crystal; symmetry; functional; perceptual lightness L*; colour parameter a*; CIE 1976 b* coordinate; metric chroma C*ab
YNiAl; Pnma, orthorhombic; DFT-r2SCAN; 80; 0.00; 3; 3
Ni9Zn2Sn; P4/mmm, tetragonal; DFT-r2SCAN; 85; -2; 6; 6